First-principles data

crystal & symmetry & theory & result \\
\hline
Li$_4$CoCuIn$_2$ & R3m & PBEsol & average DOS within approximately ±0.2 eV of the Fermi level 0.529 states/eV per atom; spin polarization near E$_F$ -15.88 %; maximum site-projected spin moment 0.302 μ_B \\
La$_2$GaAlSe$_6$ & P4/mmm & PBEsol & formation energy per atom -1.02 eV/atom \\